Calculations on monoclinic Ir-Ni-Au compound Ir3NiAu (No. 13) (2 + 2 superlattice) with r²SCAN (remark: doubtful) yield a total magnetic moment per atom of 0.24 μ_B/atom. With r2SCAN+rVV10, we obtain for a sheet of manganese gallium selenide (Mn2Ga2Se5) (two layers, parallel, Se over Ga) a total magnetic moment per atom of 1.11 μ_B/atom. Calculations on tetragonal Gd4BiSbO4 (No. 123) (1 + 1 superlattice) with HSE yield a total magnetic moment per atom of 2.80 μ_B/atom. Calculations on tetragonal Fe-Pd-Cu compound FePd2Cu (No. 123) with WC yield a total magnetic moment per atom of 0.86 μ_B/atom. Calculations on orthorhombic Mg-Ti-In compound Mg4TiIn (No. 38) with v2-sregTM yield a total magnetic moment per atom of 0.26 μ_B/atom. With r²SCAN, we obtain for LiSmTe2 (R-3m) a total magnetic moment per atom of 1.27 μ_B/atom. Calculations on monoclinic molybdenum tantalum oxide (MoTaO4) (No. 10) with HSE06+D3(BJ) yield a total magnetic moment per atom of 0.50 μ_B/atom. With r²SCAN, we obtain for tetragonal Mn-Co-Fe compound MnCoFe2 (No. 123) (3 + 3 superlattice) a total magnetic moment per atom of 2.11 μ_B/atom. With GGA-PBEsol, we obtain for orthorhombic chromium manganese arsenide (CrMnAs2) (No. 31) a total magnetic moment per atom of 0.75 μ_B/atom. Calculations on orthorhombic iron ruthenium aluminum phosphide (FeRuAlP) (No. 25) (1 + 1 superlattice) with GGA-PBEsol yield a total magnetic moment per atom of 0.18 μ_B/atom. Calculations on orthorhombic Hf-Pt-Co-Ni compound HfPtCo2Ni2 (No. 44) (1 + 1 superlattice) with r²SCAN yield a total magnetic moment per atom of 0.63 μ_B/atom. With rMS-RPBEl, we obtain for rhombohedral Zr2Mn2Zn6CuHg (No. 160) (1 + 1 superlattice) a total magnetic moment per atom of 0.25 μ_B/atom. Calculations on trigonal ordered Fe2In0.5Ga0.5 (No. 164) (2 + 2 superlattice) with LDA yield a total magnetic moment per atom of 1.41 μ_B/atom. Calculations on hexagonal plutonium iridium rhodium boride (Pu2Ir3Rh3B4) (No. 191) (1 + 1 superlattice) with r²SCAN (remark: doubtful: differences from other cells or methods may come from unequal k-meshes, smearings or other settings) yield a total magnetic moment per atom of 0.89 μ_B/atom. With r2SCAN+rVV10, we obtain for IrCo3 (Imm2) a total magnetic moment per atom of 1.48 μ_B/atom. Calculations on MnCoFe2Al8 (P4/mmm) (1 + 1 superlattice) with LDA yield a total magnetic moment per atom of 0.10 μ_B/atom.